DFT results

Formula; System; Theory; Remark; Result
bare silicon (001) surface with a 2×1 reconstruction; band of the Sn-H stretch of SnH bonded to three Si (one mode per cell) at the reacting site after the step GeH4(g) → GeH3* + H* (at the two atoms of one dimer (bare Si and bare Sn)), cell area 2.4 nm²; rev-vdW-DF2; "not checked against measurements; the product may have lower forms"; I_IR per cell (E ⊥ surface) 32 km/mol
α-cristobalite SiO2(101) with 4.9 single silanols per nm²; "band of the bend of OH bonded to Si (mixed with the Si-O stretch of OH bonded to Si; motion of the slab's own bonds; the lower in wavenumber of 2 such; one mode per cell) at the reacting site before the step O-SiMe3* + WF6 → O-WF5* + SiMe3F (earlier: SiMe3(NMe2) binds at O-H and loses NMe2 as HNMe2), 1.6 nm² cell"; r2SCAN+rVV10; not checked against measurements; I_IR per cell (E ⊥ surface) 0.8 km/mol
hydroxylated m-ZrO₂(001) (7.5 μ-OH per nm²); band of the antisymmetric deformation of CH3 bonded to Si (6 modes per cell) at the reacting site after the step O-H* + SiMe3(NMe2) → O-SiMe3* + HNMe2, cell area 1.1 nm²; rev-vdW-DF2; "not checked against measurements; the product may have lower forms"; I_IR per cell (E ⊥ surface) 6.9 km/mol
p(2×2) buckled-dimer reconstruction of clean Ge(100); "band of the rock of CH3 bonded to C (mixed with the N-C stretch of CH2 bonded to C and N; C-C stretch of CH3 bonded to C; the 2nd highest in wavenumber of 3 such; one mode per cell) at the reacting site after the step Hf(NEtMe)4 → Hf(NEtMe)3* + NEtMe*, cell area 1.3 nm²"; PBEsol; "not checked against measurements; another conformer than in r2SCAN+rVV10; the product may have lower forms; rough, from few k-points"; infrared intensity per cell, sum of the two in-plane polarizations 9.5 km/mol
(101̄0) face of beta-Si₃N₄ carrying 4.5 NH₂ sites and 4.5 NH sites per nm²; "band of the rock of NH2 bonded to Si (the higher in wavenumber of 2 such; one mode per cell) at the reacting site after the step N-H* + Hf(NMe2)4 → N-Hf(NMe2)3* + HNMe2, cell area 1.3 nm²"; PBEsol; "not checked against measurements; the product may have lower forms"; I_IR per cell (E ⊥ surface) 0.2 km/mol
clean Ir(111) surface; band of the symmetric C-H stretch of CH3 bonded to N (5 modes per cell) at the reacting site after the step Ti(NMe2)4 → Ti(NMe2)3* + NMe2*, cell area 1.0 nm²; PBEsol; "not checked against measurements; the product may have lower forms"; I_IR per cell (E ⊥ surface) 93 km/mol
hydroxylated (1̄11) face of monoclinic-phase HfO₂ with singly coordinated OH at 2.3 nm⁻² and bridging OH at 2.3 nm⁻²; band of the symmetric C-H stretch of CH3 bonded to S (one mode per cell) at the reacting site after the step OH* + MeSO3H → O3SMe* + H2O, cell area 1.3 nm²; rev-vdW-DF2; "not checked against measurements; the product may have lower forms"; I_IR per cell (E ⊥ surface) 0.1 km/mol
clean Ru(0001) surface; "band of the C-C stretch of CH bonded to two C and Ru (mixed with the bend of CH bonded to two C and Ru; the highest in wavenumber of 4 such; 4 modes per cell) at the reacting site after the step RuCp2 → C10H9Ru* + H* (RuCp2 dissociates at a C-H bond of a ring), cell area 1.0 nm²"; r2SCAN+rVV10; "not checked against measurements; the product may have lower forms"; I_IR per cell (E ⊥ surface) 0.1 km/mol